Within r2SCAN+U, trigonal LaFeGe2O7 (P3_221, no. 154) is found to have a net moment of 0.00 μB per atom. Cs2Ge2Se5 (P-43m) was studied in r2SCAN+rVV10, where its net moment equals 0.00 μB per atom. triclinic Ca2PbTiSi2O10 (P-1, no. 2) was studied in r2SCAN, where its net moment equals 0.00 μB per atom. Within r2SCAN, orthorhombic Ti2SnN (Cmcm, no. 63) is found to have a net moment of 0.00 μB per atom. Within r2SCAN+rVV10, monoclinic PdSeS (P2_1, no. 4) is found to have a net moment of 0.00 μB per atom. Within r2SCAN, orthorhombic TlNb3O8 (Immm, no. 71) is found to have a net moment of 0.00 μB per atom. triclinic Zn3In3Al4SnSbN12 (P1, no. 1) was studied in r2SCAN, where its net moment equals 0.00 μB per atom. Within r2SCAN+rVV10, Ge20Sb3I4 (Pm-3n) is found to have a net moment of 0.00 μB per atom. Within r2SCAN, orthorhombic Rb2CuAs (Cmcm, no. 63) is found to have a net moment of 0.00 μB per atom. monoclinic CsScHf3N5 (P2/m, no. 10) was studied in r2SCAN+rVV10, where its net moment equals 0.00 μB per atom. Within r2SCAN, rhombohedral Y6Sc13Pt45 (R3m, no. 160) (remark: the magnetic order is undecided) is found to have a net moment of 0.01 μB per atom. Within r2SCAN+U, hexagonal CaNi3O6 (P6_3/m, no. 176) is found to have a net moment of 0.00 μB per atom. Within HSE06, triclinic Na23LiGe2Si9O32(O2)2 (P1, no. 1) is found to have a net moment of 0.00 μB per atom. tetragonal Cd15PbGe8Si8P32 (P-4, no. 81) was studied in r2SCANh, where its net moment equals 0.00 μB per atom. Within HSEsol, monoclinic KBiO2 (C2/c, no. 15) is found to have a net moment of 0.00 μB per atom. Within r2SCAN, tetragonal Ba2YRe2Co2Si4 (I-4m2, no. 119) is found to have a net moment of 0.00 μB per atom. Within HSE06, tetragonal GeSiS4 (I-4, no. 82) is found to have a net moment of 0.00 μB per atom. orthorhombic Cs2SiCl4 (Pnma, no. 62) was studied in r2SCAN+rVV10, where its net moment equals 0.00 μB per atom. Within HSE06, orthorhombic LaHfTaO6 (P2_12_12_1, no. 19) is found to have a net moment of 0.00 μB per atom. monoclinic Ga(OH)2Cl (C2/m, no. 12) was studied in r2SCAN, where its net moment equals 0.00 μB per atom. Within r2SCAN+U, Bi2Mg8O11 (P-1) is found to have a net moment of 0.00 μB per atom. Cs2Ca6Au2PbSb3 (I4mm) was studied in r2SCAN+rVV10, where its net moment equals 0.00 μB per atom. Within r2SCAN, rhombohedral La3Cu5 (R-3m, no. 166) (remark: the magnetic order is undecided) is found to have a net moment of 0.05 μB per atom. Within r2SCAN, orthorhombic CsLaF4 (Pnma, no. 62) is found to have a net moment of 0.00 μB per atom.